DFT results

Q: What does rev-vdW-DF2 give for the band of the symmetric C-H stretch of CH3 bonded to C (3 modes per cell) at the reacting site after the step O-H* + Hf(NEtMe)4 → O-Hf(NEtMe)3* + HNEtMe on α-cristobalite SiO2(101) surface with 4.9 single silanol groups per nm² (in-plane cell area of 1.6 nm²) (remark: not checked against measurements; the product may have lower forms)?
A: The integrated IR absorption intensity per cell, polarised along the surface normal is 3.2 km/mol.

Q: What does rev-vdW-DF2 give for the band of the bend of SiH bonded to three Si (2 modes per cell) at the reacting site after the step SiH4(g) → SiH3* + H* (at the two atoms of one dimer (bare Si and bare Si)) on clean (2 × 1) Si(001) surface (in-plane cell area of 2.4 nm²) (remark: not checked against measurements; the product may have lower forms)?
A: The integrated IR absorption intensity per cell, polarised along the surface normal is 0.2 km/mol.

Task: estimate the PBEsol result for the band of the bend of NH bonded to two Si (the highest in wavenumber of 4 such; one mode per cell) at the reacting site before the step N-HfCl3* + NH3 → N-HfCl2(NH2)* + HCl (earlier: HfCl4 binds at N-H and loses Cl as HCl) on β-Si3N4(0001) with 6.0 NH2/nm² and 6.0 NH/nm² (in-plane cell area of 1.5 nm²) (remark: not checked against measurements).
Answer: integrated IR absorption intensity per cell, polarised along the surface normal 6.6 km/mol